First-principles data

Calculations on CaIrIn6 (P4/mmm) with r²SCAN yield an unscreened plasma energy of the conduction electrons of 5.08 eV, a lowest plasmon energy ħω_pl of 12.06 eV, an absorptance averaged over the solar spectrum in the opaque limit of 38 %, a T_lum (film thickness 10 nm) of 18 %, a hyperbolic bandwidth of 0.00 eV and an absorptive part ε_2 of the interband dielectric function averaged from 800 to 2500 nm of 31. Calculations on LaNiB4 (I4/mmm, no. 139) with r²SCAN yield an unscreened plasma energy of the conduction electrons of 2.44 eV, a lowest bare plasma energy over all polarisations of 2.37 eV, a lowest plasmon energy ħω_pl of 16.10 eV, an absorptance averaged over the solar spectrum in the opaque limit of 51 %, a T_lum (film thickness 10 nm) of 36 % and a hyperbolic bandwidth of 0.00 eV. With r²SCAN, we obtain for BaAg6Sn2 (P4/mmm, no. 123) an unscreened plasma energy of the conduction electrons of 4.85 eV, a lowest plasmon energy ħω_pl of 8.23 eV, a plasmonic quality factor −ε_1/ε_2 at 633 nm of 0.34, an absorptance averaged over the solar spectrum in the opaque limit of 37 %, a T_lum (film thickness 10 nm) of 31 % and a hyperbolic bandwidth of 0.00 eV. With r²SCAN, we obtain for Pd7InS2 (I4/mmm, no. 139) an unscreened plasma energy of the conduction electrons of 3.40 eV, a lowest bare plasma energy over all polarisations of 3.17 eV, a lowest plasmon energy ħω_pl of 14.95 eV, a plasmonic quality factor −ε_1/ε_2 at 633 nm of 0.24, an absorptance averaged over the solar spectrum in the opaque limit of 40 % and a T_lum (film thickness 10 nm) of 27 %. Calculations on Y4Sb3Te (Pmmm, no. 47) with r2SCAN+rVV10 yield an unscreened plasma energy of the conduction electrons of 3.55 eV, a lowest plasmon energy ħω_pl of 0.94 eV, an optical transparency window width ΔE above the plasmon of 0.00 eV, an absorptance averaged over the solar spectrum in the opaque limit of 63 %, a T_lum (film thickness 10 nm) of 39 % and a hyperbolic bandwidth of 0.00 eV. With r²SCAN, we obtain for CrRuRh2 (I4/mmm) an unscreened plasma energy of the conduction electrons of 5.38 eV, a lowest bare plasma energy over all polarisations of 4.12 eV, a lowest plasmon energy ħω_pl of 9.41 eV, a plasmonic quality factor −ε_1/ε_2 at 633 nm of 0.48, an absorptance averaged over the solar spectrum in the opaque limit of 27 % and a T_lum (film thickness 10 nm) of 9 %. With r²SCAN, we obtain for MgHfNiCu (F-43m, no. 216) an unscreened plasma energy of the conduction electrons of 5.23 eV, a lowest plasmon energy ħω_pl of 14.07 eV, an absorptance averaged over the solar spectrum in the opaque limit of 39 %, a T_lum (film thickness 10 nm) of 39 % and an absorptive part ε_2 of the interband dielectric function averaged from 800 to 2500 nm of 29. With r²SCAN, we obtain for Sc6Sb2Te3Se (C2/m, no. 12) an unscreened plasma energy of the conduction electrons of 2.62 eV, a lowest bare plasma energy over all polarisations of 2.03 eV, a lowest plasmon energy ħω_pl of 16.37 eV, an absorptance averaged over the solar spectrum in the opaque limit of 59 %, a T_lum (film thickness 10 nm) of 48 % and a hyperbolic bandwidth of 0.00 eV.